We ran HSE on near-interfacial H_i defect in an a-HfO2/a-InGa3Zn2O8 stack (0.9 Å from interface 2 in a-InGa3Zn2O8, bonded to 1 O for q = +1 and to 1 Hf + 2 Zn for q = -1) (remark: one site in one model; shallow levels aren't counted) and found that its q for E_VBM ≤ E_F ≤ E_CBM in a-InGa3Zn2O8 is 1 e.

When gaseous CF3Br (name: bromotrifluoromethane) is calculated with ωB97X-D3(BJ), the zero-point energy correction is 0.397 eV, the lowest harmonic vibrational frequency is 306 cm-1 and the highest ν_harm is 1228 cm-1.